Simulation summary

r²SCAN gives the Te-Te pair (Te_Si–Te_Si) in silicon (overall spin moment 1 μB when the defect charge is +1, 0 μB when it is 0) (remark: depends on the cell's size; this method missed its lab check) a transition level above valence band (+1/0) of 0.71 eV and a transition level below conduction band (+1/0) of 0.06 eV. HISS gives an As vacancy (V_As) in aluminum arsenide (overall spin moment 1 μB when the defect charge is +2, 0 μB when it is +1) (remark: one charge is never the lowest (negative U); this method missed its lab check) a transition level above valence band (+2/+1) of 0.50 eV and a transition level below conduction band (+2/+1) of 1.88 eV. HSE06 gives an Ir atom occupying a Ti lattice site (Ir_Ti) in tetragonal barium titanate (remark: the perfect host is probably unstable at 0 K; spin-orbit coupling matters here, and is left out; less sure for a partly filled d or f shell; a charge may not be stable; the host's gap is unsure) a transition level above valence band (+3/+2) of 0.26 eV, a transition level below conduction band (+3/+2) of 3.09 eV, a transition level above valence band (+1/0) of 1.66 eV, a transition level below conduction band (+1/0) of 1.69 eV, a transition level above valence band (0/-1) of 1.71 eV and a transition level below conduction band (0/-1) of 1.64 eV. r²SCAN gives a Cu atom occupying a La lattice site (Cu_La) in hexagonal lanthanum oxide (space group P-3m1) (overall spin moment 0 μB when the defect charge is 0, 1 μB when it is -1) (remark: it has rearranged away from the named sites; this method missed its lab check) a transition level above valence band (0/-1) of 1.26 eV and a transition level below conduction band (0/-1) of 2.97 eV. HSEsol predicts that F on O's site next to Ga on Sn's site in rutile SnO2 (space group P42/mnm) (in its lowest form at each charge) (remark: not checked against measurements) has a transition level above valence band (+1/0) of 0.29 eV, a pressure coefficient of the transition level's height above the valence band (+1/0) of -7 meV/GPa and a pressure coefficient of the transition level's depth below the conduction band (+1/0) of 60 meV/GPa. HSE06 gives Si on Se's site in free-standing monolayer PdSe2 (pentagonal) (remark: a charge is only barely stable; such values missed their lab check) a transition level above valence band (0/-1) of 2.16 eV, a transition level below conduction band (0/-1) of 0.05 eV and a transition level relative to the vacuum level (0/-1) of -3.81 eV. HSEsol gives a La atom occupying an Al lattice site (La_Al) in sapphire (alumina) (lowest-energy configuration for each charge state) (remark: not checked against measurements) a transition level above valence band (+2/+1) of 0.32 eV, a pressure coefficient of the transition level's height above the valence band (+2/+1) of -9 meV/GPa and a pressure coefficient of the transition level's depth below the conduction band (+2/+1) of 58 meV/GPa. HSE06 predicts that the N-Nb pair (N_i–Nb_Hf) in monoclinic hafnium oxide (lowest-energy configuration for each charge state) (remark: not checked against measurements) has a transition level above valence band (+2/0) of 2.22 eV, a pressure coefficient of the transition level's height above the valence band (+2/0) of 9 meV/GPa and a pressure coefficient of the transition level's depth below the conduction band (+2/0) of -9 meV/GPa. DD-r²SCAN gives an Os atom occupying a Ga lattice site (Os_Ga) in beta-gallium oxide (Ga site with 6 O ligands, mean bond length 2.00 Å, net spin moment 2 μB when the charge is +1 and 1 μB when it is 0) a transition level above valence band (+1/0) of 4.06 eV and a transition level below conduction band (+1/0) of 1.48 eV. HISS predicts that a C atom occupying an O lattice site (C_O) in HZO (space group Pc) (Hf2Zr2-coordinated O site (⟨d⟩ 2.19 Å), then after e⁻ capture a Hf2Zr2-coordinated O site (⟨d⟩ 2.19 Å), net magnetization 0 μB at charge +4, 1 μB at charge +3, charge +3 in a metastable form) (remark: it has rearranged away from the named sites; this method missed its lab check) has a transition level above valence band (+4/+3) of 4.93 eV and a transition level below conduction band (+4/+3) of 1.56 eV. r²SCAN+rVV10 with HSE06 band edges gives a Li atom occupying a Mo lattice site (Li_Mo) in 3R-molybdenum disulfide (space group R3m) (remark: a charge may not be stable; an unsure finite-size correction) a transition level above valence band (-2/-3) of 1.38 eV and a transition level below conduction band (-2/-3) of 0.05 eV. HSE06 predicts that an interstitial Co atom (Co_i) in ferroelectric lithium tantalate (space group R3c) (remark: a lower state may be missing; less sure for a partly filled d or f shell; the host's gap is unsure; this method missed its lab check) has a transition level above valence band (+4/+3) of 0.98 eV, a transition level below conduction band (+4/+3) of 4.45 eV, a transition level above valence band (+3/+2) of 2.35 eV, a transition level below conduction band (+3/+2) of 3.08 eV, a transition level above valence band (+2/+1) of 3.89 eV and a transition level below conduction band (+2/+1) of 1.54 eV. HSE06 gives an interstitial Mo atom (Mo_i) in Bi3SbTe6 (space group R-3m) (chemically ordered alloy) (remark: a lower state may be missing; spin-orbit coupling matters here, and is left out; less sure for a partly filled d or f shell; a charge may not be stable; this method missed its lab check) a transition level above valence band (+3/+2) of 0.53 eV, a transition level below conduction band (+3/+2) of 0.19 eV, a transition level above valence band (+2/+1) of 0.65 eV, a transition level below conduction band (+2/+1) of 0.07 eV, a transition level above valence band (+1/0) of 0.72 eV and a transition level below conduction band (+1/0) of 0.00 eV. HSE06 predicts that Fe on Al's site in GaAl3P4 (space group P-43m) (an ordered alloy) (remark: less sure for a partly filled d or f shell; this method missed its lab check) has a transition level above valence band (0/-1) of 1.02 eV and a transition level below conduction band (0/-1) of 1.29 eV. r²SCAN+rVV10+SOC gives vacancy–substitutional complex V_Se–Si_W in a freestanding 2H-WSe2 sheet (remark: such values missed their lab check) a transition level above valence band (-1/-2) of 2.05 eV, a transition level below conduction band (-1/-2) of -0.64 eV and a transition level relative to the vacuum level (-1/-2) of -3.04 eV. r²SCAN with HSE06 band edges gives a P atom occupying an O lattice site (P_O) in indium gallium zinc oxide (space group R3m) (substitutional site 3a, coordination number 3 with Ga ligands, mean bond length at the site 1.91 Å) (remark: an unsure finite-size correction; the host's gap may be too narrow; the carriers probably lie mostly on the host's atoms; this method missed its lab check) a transition level above valence band (+7/+5) of 0.91 eV and a transition level below conduction band (+7/+5) of 2.12 eV. DD-RSH-CAM gives a Cd atom occupying an Al lattice site (Cd_Al) in magnesium aluminate spinel (remark: a lower state may be missing; the host's gap may be too wide; this method missed its lab check) a transition level above valence band (+1/0) of 2.15 eV, a transition level below conduction band (+1/0) of 7.08 eV, a transition level above valence band (0/-1) of 2.54 eV and a transition level below conduction band (0/-1) of 6.70 eV. HSE06 predicts that the F-P pair (F_i–P_N) in gallium nitride (spin-polarized, total moment 0 μB at charge state +3 and 1 μB at charge state +2, not the lowest-energy structure but a metastable one at charge state +3) (remark: it has rearranged away from the named sites; one charge is never the lowest (negative U)) has a transition level above valence band (+3/+2) of 0.19 eV and a transition level below conduction band (+3/+2) of 3.02 eV. DD-PBE0 on r²SCAN geometries gives borosilicate glass with four B for every 15 Si, containing one interstitial Ir atom (mean over the most stable site of each cell) (remark: not checked against measurements; the glass is a bond-switching model) a transition level above valence band (+3/+2) of 1.55 eV, a transition level above valence band (+2/+1) of 4.06 eV, a transition level above valence band (+1/0) of 5.19 eV and a transition level above valence band (0/-1) of 7.52 eV. HSE06 predicts that the Ti-P pair (Ti_Si–P_C) in 4H-silicon carbide (lowest-energy configuration for each charge state) (remark: not checked against measurements) has a transition level above valence band (+1/0) of 2.37 eV, a pressure coefficient of the transition level's height above the valence band (+1/0) of 10 meV/GPa and a pressure coefficient of the transition level's depth below the conduction band (+1/0) of -8 meV/GPa. HSE06 gives the C-Al pair (C_Si–Al_Si) in quartz (silica) (space group P3_221) (lowest-energy configuration for each charge state) (remark: not checked against measurements) a transition level above valence band (0/-1) of 2.18 eV, a pressure coefficient of the transition level's height above the valence band (0/-1) of -124 meV/GPa and a pressure coefficient of the transition level's depth below the conduction band (0/-1) of 229 meV/GPa. r²SCAN+rVV10 on r²SCAN geometries gives interstitially incorporated Ge in amorphous ZrO2 (mean over the most stable site of each cell) (remark: not checked against measurements; a learned potential made the glass) a transition level above valence band (+4/+2) of 2.26 eV. G0W0@r²SCAN + r²SCAN+rVV10 relaxation energies predicts that an interstitial Mo atom (Mo_i) in BiSbTe3 (space group P2/m) (chemically ordered alloy) (remark: an unsure finite-size correction; a lower state may be missing; spin-orbit coupling matters here, and is left out; less sure for a partly filled d or f shell; not converged with the cell's size; not checked against measurements) has a transition level above valence band (+1/0) of 0.41 eV. HSE06 on r²SCAN geometries predicts that an extra Ti atom in amorphous HfSiO4 (mean over cells' lowest sites) (remark: not checked against measurements; a learned potential made the glass) has a transition level above valence band (+4/+3) of 2.31 eV, a transition level above valence band (+3/+2) of 3.45 eV and a transition level above valence band (+2/0) of 4.32 eV. HISS predicts that P on O's site in wurtzite ZnO (space group P63mc) (net spin 0 μB at charge +1 and 1 μB at charge 0) (remark: one charge is never the lowest (negative U); this method missed its lab check) has a transition level above valence band (+1/0) of 1.68 eV and a transition level below conduction band (+1/0) of 1.78 eV. DD-r²SCAN gives a Ta atom occupying a Ge lattice site (Ta_Ge) in rutile germanium dioxide (lowest-energy configuration for each charge state) (remark: not checked against measurements) a transition level above valence band (+1/0) of 4.25 eV, a pressure coefficient of the transition level's height above the valence band (+1/0) of 5 meV/GPa and a pressure coefficient of the transition level's depth below the conduction band (+1/0) of 47 meV/GPa. r²SCAN+rVV10+SOC predicts that Pt_S point defect in suspended monolayer 1T-SnS2 (remark: such values missed their lab check) has a transition level above valence band (+2/0) of 0.33 eV, a transition level below conduction band (+2/0) of 1.62 eV and a transition level relative to the vacuum level (+2/0) of -6.78 eV. PBEsol on r²SCAN geometries predicts that interstitially incorporated Co in amorphous GeS2 (mean over the most stable site of each cell) (remark: not checked against measurements; a learned potential made the glass; the guest binds to a flaw of the glass in some cells; this method may prefer other sites) has a transition level above valence band (0/-1) of 1.13 eV. PBEsol on r²SCAN geometries gives Sb interstitial in amorphous SiBCN with an H content of 8% (mean over the most stable site of each cell) (remark: not checked against measurements; the glass is a bond-switching model; the guest binds to a flaw of the glass in some cells; charge or spin leaves the guest in some cells; an electronic state is unsure) a transition level above valence band (0/-1) of 1.46 eV. HSE06 on r²SCAN geometries gives antimony interstitial in amorphous hydrogenated silicon, 10 at.% hydrogen (mean over the most stable site of each cell) (remark: not checked against measurements; a learned potential made the glass; a charge between them is left out, as it didn't stay on the guest) a transition level above valence band (+1/-1) of 0.83 eV. HSE06 on r²SCAN geometries gives an extra Mo atom in amorphous Ge2As3Se5 (mean over cells' lowest sites) (remark: not checked against measurements; a learned potential made the glass; the guest binds to a flaw of the glass in some cells; charge or spin leaves the guest in some cells; an electronic state is unsure; inside a band) a transition level above valence band (+4/+3) of -0.52 eV. HSE06 predicts that Mn_Zr point defect in suspended monolayer 1T-ZrSe2 (remark: the defect holds the carrier little better than the perfect sheet does; such values missed their lab check) has a transition level above valence band (+2/0) of -0.37 eV, a transition level below conduction band (+2/0) of 1.57 eV and a transition level relative to the vacuum level (+2/0) of -6.55 eV.